DFT results

We ran optB88-vdW//rev-vdW-DF2 on fluorine transfer from adsorbed SiH3F to the Si-terminated HfSi(210) surface (b < c < a setting) to form adsorbed SiH3 (remark: the same calculation in rev-vdW-DF2 missed its lab check) and found that its forward activation barrier from the adsorbed reactant is 0.56 eV and its transition-state energy relative to the gas-phase reactant is -0.78 eV.
We ran optB88-vdW//rev-vdW-DF2 on conversion of the ring species cyclo[CH2CH2CH2CH2CH2CH2CH2CH2]* to cyclo[CH2CH2CH2CH2CH2CH2CH2CH]* with release of H* onto Pt(111) (remark: the same calculation in rev-vdW-DF2 missed its lab check) and found that its forward activation barrier from the adsorbed reactant is 0.81 eV and its transition-state energy relative to the gas-phase reactant is -0.17 eV.
We ran RPBE//rev-vdW-DF2 on the reaction Cu(CH3NC(CH2)NCH3)* → Cu* + CH3NC(CH2)NCH3* on Al/Cu-terminated θ-CuAl2(101) (remark: the saddle has no imaginary mode on a rigid slab) and found that its forward activation barrier from the adsorbed reactant is 0.53 eV.
When the reaction Co(iPr-amd)2* → Co(CH3CH(CH3)NC(CH2)NCH(CH3)CH3)(iPr-amd)* + H* on Si-terminated CoSi2(111) precovered with 16.1 Si per nm² (1.49 nm² cell, iPr-amd: N,N'-diisopropylacetamidinate) is calculated with optB88-vdW//rev-vdW-DF2 (remark: the same calculation in rev-vdW-DF2 missed its lab check on clean surfaces' barriers), the forward activation barrier from the adsorbed reactant is 1.17 eV and the transition-state energy relative to the gas-phase reactant is -0.73 eV.
We ran optB88-vdW//rev-vdW-DF2 on the reaction Rh(EtCp)(cod)* → Rh(cyclo[C(CHCH3)CHCHCHCH])(cod)* + H* on Rh(211) precovered with 7.3 CO per nm² (1.78 nm² cell, cod: 1,5-cyclooctadiene) (remark: the same calculation in rev-vdW-DF2 missed its lab check on clean surfaces' barriers; the barrier may be too high, as the path starts above the reactants' lowest state) and found that its forward activation barrier from the adsorbed reactant is 1.49 eV, its transition-state energy relative to the gas-phase reactant is -0.60 eV and its coverage-induced shift of the transition-state energy from its clean-surface value, both relative to the gas phase is 1.98 eV.
We ran rev-vdW-DF2 on the reaction CH3CH2I* → CH2CH2I* + H* on Ru(0001) precovered with 2.5 acac per nm² (1.59 nm² cell, acac: acetylacetonate) (remark: this method missed its lab check on clean surfaces' barriers; the barrier may be too high, as the path starts above the reactants' lowest state) and found that its forward activation barrier from the adsorbed reactant is 2.22 eV and its transition-state energy relative to the gas-phase reactant is 0.61 eV.
When the elementary step Al(C2H5)3Cl* + * → Al(C2H5)2Cl* + C2H5* on Al-terminated Ni2Al3(10-11) is calculated with RPBE//rev-vdW-DF2, the forward activation barrier from the adsorbed reactant is 0.34 eV.
We ran r2SCAN+rVV10//rev-vdW-DF2 on the elementary step SiFN(CH3)2* → SiN(CH3)2* + F* on the Si-terminated ZrSi2(021) surface, axes c < a < b (remark: the same calculation in rev-vdW-DF2 missed its lab check; the barrier may be too low, as DFT didn't follow the whole path) and found that its forward activation barrier from the adsorbed reactant is 0.66 eV.
When the reaction Zr(N(CH3)2)(Cp)* → Zr(Cp)* + N(CH3)2* on Al-terminated D023-ZrAl3(110) is calculated with optB88-vdW//rev-vdW-DF2 (remark: the same calculation in rev-vdW-DF2 missed its lab check; the barrier may be too low, as DFT didn't follow the whole path), the forward activation barrier from the adsorbed reactant is 0.99 eV.
When scission of surface-bound RuO3(OH) into surface-bound RuO3 and OH on the Al/Ru termination of RuAl(110) is calculated with optB88-vdW//rev-vdW-DF2 (remark: the same calculation in rev-vdW-DF2 missed its lab check; further bonds break past the saddle), the forward activation barrier from the adsorbed reactant is 0.08 eV.
When the TiSi2(131) surface step CH3CH(CH3)O(ad) → CH3CHCH3(ad) + O(ad) (Strukturbericht C54, Si/Ti-terminated, cell edges a < b < c) is calculated with r2SCAN+rVV10//rev-vdW-DF2 (remark: the same calculation in rev-vdW-DF2 missed its lab check), the forward activation barrier from the adsorbed reactant is 0.93 eV.
When PF* → F* + P* on Ni/Si-terminated NiSi(010), axes ordered b < a < c is calculated with RPBE//rev-vdW-DF2, the forward activation barrier from the adsorbed reactant is 0.80 eV.
When the reaction MoCp2Cl2* → Mo(cyclo[CCHCHCHCH])CpCl2* + H* on Mo(110) precovered with 5.7 CH3 per nm² (A = 1.75 nm²) is calculated with rev-vdW-DF2 (remark: this method missed its lab check on clean surfaces' barriers; an adsorbed state may be short-lived), the forward activation barrier from the adsorbed reactant is 0.24 eV.
We ran rev-vdW-DF2 on the reaction TaH2(NH3)Cp2* → TaH2(NH2)Cp2* + H* on N-terminated ε-TaN(10-11) (remark: this method missed its lab check; an adsorbate's ring lies on the surface, and has nearly left its metal; the saddle is mainly another motion than the bond's breaking) and found that its forward activation barrier from the adsorbed reactant is 1.51 eV.
We ran RPBE//rev-vdW-DF2 on the reaction IrCp(CO)2* → Ir(CO)2* + (Cp)* on Ir(111) precovered with 1.2 (Cp) per nm² (A = 1.61 nm²) (remark: an adsorbate's ring lies on the surface, and has nearly left its metal) and found that its forward activation barrier from the adsorbed reactant is 0.54 eV.
When the reaction acac* → CH3C(O)CHC(CH2)O* + H* on Al-terminated NiAl(100) (acac: acetylacetonate) is calculated with optB88-vdW//rev-vdW-DF2 (remark: the same calculation in rev-vdW-DF2 missed its lab check), the forward activation barrier from the adsorbed reactant is 0.78 eV.
We ran r2SCAN+rVV10//rev-vdW-DF2 on CH3N* dissociation into CH2N* + H* on ScSi(010) (Sc/Si termination, c < a < b setting) (remark: the same calculation in rev-vdW-DF2 missed its lab check) and found that its forward activation barrier from the adsorbed reactant is 0.77 eV.
When scission of surface-bound HfH(NH2)F into surface-bound HfHF and NH2 on the Hf/N termination of HfN(100) is calculated with r2SCAN+rVV10//rev-vdW-DF2 (remark: the same calculation in rev-vdW-DF2 missed its lab check), the forward activation barrier from the adsorbed reactant is 1.29 eV.
We ran rev-vdW-DF2 on the reaction Cu(Me-amd)* → Cu(CH3NC(CH3)NCH2)* + H* on Al/Cu-terminated η2-CuAl(001) (axes b < c < a) (Me-amd: N,N'-dimethylacetamidinate) (remark: this method missed its lab check; the barrier may be too low, as DFT didn't follow the whole path) and found that its forward activation barrier from the adsorbed reactant is 1.53 eV and its transition-state energy relative to the gas-phase reactant is -2.98 eV.
We ran r2SCAN+rVV10//rev-vdW-DF2 on the reaction SiHCl3* → SiCl3* + H* on Si-terminated tetragonal WSi2(112) precovered with 4.8 CH3 per nm² (1.24 nm² cell) (remark: the same calculation in rev-vdW-DF2 missed its lab check on clean surfaces' barriers; the layer rearranges into a higher form than its reference, and a lower one may exist) and found that its forward activation barrier from the adsorbed reactant is 1.66 eV and its transition-state energy relative to the gas-phase reactant is 1.36 eV.
When the reaction Ni(CH3NC(CH3)NCH2)(Me-amd)* → Ni(Me-amd)* + CH3NC(CH3)NCH2* on Ni(111) (Me-amd: N,N'-dimethylacetamidinate) is calculated with r2SCAN+rVV10//rev-vdW-DF2 (remark: the same calculation in rev-vdW-DF2 missed its lab check; the barrier may be too low, as DFT didn't follow the whole path; DFT didn't follow the whole path), the forward activation barrier from the adsorbed reactant is 0.76 eV.
We ran RPBE//rev-vdW-DF2 on the reaction Ni(CH2CHCH2)2* → Ni(CH2CHCH2)(CH2CHCH)* + H* on Si-terminated NiSi2(111) precovered with 7.8 Cl per nm² (1.15 nm² cell) (remark: it may split as it lands; the surface itself rearranges; the layer rearranges into a higher form than its reference, and a lower one may exist) and found that its forward activation barrier from the adsorbed reactant is 3.30 eV.
We ran RPBE//rev-vdW-DF2 on the reaction Al(CH3)2Cl* → Al(CH3)Cl* + CH3* on Al/Sc-terminated Al3Sc(111) precovered with 5.2 I per nm² (1.16 nm² cell) (remark: the layer rearranges into a higher form than its reference, and a lower one may exist; the reactant is unbound in this method, so this means little) and found that its forward activation barrier from the adsorbed reactant is 1.34 eV.
When the reaction AlH3(N(CH3)3)* → AlH3* + N(CH3)3* on Al/Rh-terminated RhAl(110) precovered with 5.9 Cl per nm² (A = 1.01 nm²) is calculated with optB88-vdW//rev-vdW-DF2 (remark: the same calculation in rev-vdW-DF2 missed its lab check on clean surfaces' barriers; the layer rearranges into a higher form than its reference, and a lower one may exist; the barrier may be too high, as the path starts above the reactants' lowest state; only an estimate, as no saddle converged), the forward activation barrier from the adsorbed reactant is 1.16 eV.